interstitial C near SiO2 on the (0001) and (000-1) faces of 4H-SiC (1.0 Å into the amorphous SiO2 from interface 1, the Si face, (0001), of 4H-SiC against SiO2, bonded to 1 H + 1 O + 1 Si at charge +2, bonded to 1 O + 3 Si at charge -2) was studied in hybrid DFT (HSE06) (remark: one site in one model; one charge is only metastable; the defect moves or rebonds away from this site; this method missed its lab check), where its ε(+1/0) − E_VBM, 4H-SiC equals -0.12 eV, its thermodynamic charge-transition level ε(+1/0) below the conduction-band minimum of 4H-SiC equals 3.25 eV, its +1/0 CTL referenced to the VBM of amorphous SiO2 equals 2.10 eV, its separation between the amorphous SiO2 conduction-band edge and the +1/0 trap level, EC − Et equals 5.37 eV, its ε(0/-2) − E_VBM, 4H-SiC equals 4.01 eV and its thermodynamic charge-transition level ε(0/-2) below the conduction-band minimum of 4H-SiC equals -0.88 eV.